First-principles data

Crystal	Space group	Method	Average nearest-neighbor distance at the 11-coordinate Na site [Å]
Na2ThBr2I4	C2/m	r2SCAN meta-GGA	4.062